First-principles data

* Cl1 H2 I3 Y2 (space group P3m1), neutral Y vacancy (site 1 of 2), 32-atom cell, from the pure elements: r2SCAN+D3(BJ)-ATM formation enthalpy 9.49 eV
* tantalum pentoxide (space group Cmcm), neutral Ta vacancy, 42-atom cell, O-rich: BLYP (remark: doubtful: it includes the strain energy of another functional's geometry) formation enthalpy 4.88 eV
* NbW2MoS8 (space group Pmm2), neutral S-on-W antisite (site 1 of 2), 24-atom cell, from the pure elements: MACE-MPA-0 (machine-learned potential) (remark: doubtful: it includes the strain energy of another functional's geometry) formation enthalpy 4.94 eV
* Mo1 N5 Ta1 W3 (space group P3m1), neutral antisite Mo on the W sublattice (site 1 of 3), 40-atom cell, from the pure elements: hybrid DFT (HSE06) (remark: doubtful: it includes the strain energy of another functional's geometry) formation enthalpy -0.49 eV
* Mg2 S3 Se3 Zn4 (space group Cm), neutral antisite S on the Se sublattice (next to 4 Zn), 48-atom cell, from the pure elements: PET-OMAD-S (machine-learned potential) formation enthalpy -0.24 eV
* TaWS4 (space group Pmmn), neutral S vacancy (next to 2 Ta and 1 W), 24-atom cell, from the pure elements: optB88-vdW formation enthalpy 3.42 eV
* Fe2 Mn1 Ni2 Pt1 (space group Pmmm), neutral antisite Ni on the Mn sublattice, 36-atom cell, from the pure elements: PET-OMat-S (machine-learned potential) formation enthalpy -0.27 eV
* Al2 As1 Ga2 Sb3 (space group Cm), neutral Ga self-interstitial, 48-atom cell, from the pure elements: DFT (LDA) (remark: doubtful: it includes the strain energy of another functional's geometry) formation enthalpy 1.32 eV
* S1 Se3 W2 (space group Imm2), neutral W self-interstitial, 24-atom cell, from the pure elements: rVV10 (remark: doubtful: the cells may differ in a second way, such as a distortion that only some of them made, so their differences needn't come from the stated change) formation enthalpy 4.66 eV
* Ag4 Pd5 Zn1 (space group P4/mmm), neutral Ag vacancy (site 2 of 2), 40-atom cell, from the pure elements: DFT-PBEsol formation enthalpy 1.62 eV
* K3AuSe2 (space group R-3c), neutral K vacancy, 24-atom cell, from the pure elements: DFT-PBEsol formation enthalpy 2.88 eV
* Hg1 Mg1 Te4 Zn2 (space group P3m1), neutral antisite Zn on the Hg sublattice, 32-atom cell, from the pure elements: DFT (LDA) (remark: doubtful: the cell isn't fully relaxed) formation enthalpy -0.63 eV
* Ni7 V6 (space group R$\bar{3}$m), neutral vanadium vacancy (14-fold site), 52-atom cell, Ni-rich: DFT-PBEsol formation enthalpy 2.18 eV
* Ru2 Sn1 Zr1 (space group P4/mmm), neutral antisite Sn on the Zr sublattice, 32-atom cell, from the pure elements: DFT-PBEsol formation enthalpy 1.57 eV
* CdHg2SeTe2 (space group Imm2), neutral Te interstitial, 30-atom cell, from the pure elements: hybrid DFT (HSE06) (remark: doubtful: it includes the strain energy of another functional's geometry) formation enthalpy 1.22 eV
* In3 Ir1 Rh1 Ti3 (space group P$\bar{6}$), neutral Ti vacancy, 24-atom cell, from the pure elements: DFT (LDA) (remark: doubtful: it includes the strain energy of another functional's geometry) formation enthalpy 2.76 eV
* AgTl2CrCl6 (space group C2/m), neutral Cr interstitial, 30-atom cell, from the pure elements: MACE-MPA-0 (machine-learned potential) formation enthalpy 0.72 eV
* Ge4 Ta3 Ti3 (space group C2), neutral antisite Ge on the Ta sublattice (6-fold site), 30-atom cell, from the pure elements: DFT (LDA) (remark: doubtful: it includes the strain energy of another functional's geometry) formation enthalpy 2.89 eV
* C15 LuRh$_{2}$ (space group Fd$\bar{3}$m), neutral Lu vacancy, 24-atom cell, Lu-rich: DFT-PBEsol formation enthalpy 3.47 eV
* Fe2 Si2 Tb1 (space group I4/mmm), neutral N interstitial defect, 25-atom cell, from the pure elements: MACE-MPA-0 (machine-learned potential) (remark: not the ground state) formation enthalpy 0.11 eV
* Cl6 Cs2 K1 Rh1 (space group Fm$\bar{3}$m), neutral Cs vacancy, 40-atom cell, from the pure elements: DFT (r2SCAN) formation enthalpy 5.14 eV
* Au1 N1 Ni1 Sr2 (space group P4/mmm), neutral H interstitial defect, 30-atom cell, from the pure elements: PET-OMat-S (machine-learned potential) formation enthalpy 0.05 eV
* Al2 Y1 Zn2 (space group I4/mmm), neutral Ne interstitial defect, 25-atom cell, from the pure elements: BLYP (remark: doubtful: it includes the strain energy of another functional's geometry) formation enthalpy 4.32 eV
* B2 V1 W2 (space group P4/mbm), neutral W vacancy, 30-atom cell, from the pure elements: r2SCAN+SOC formation enthalpy 2.99 eV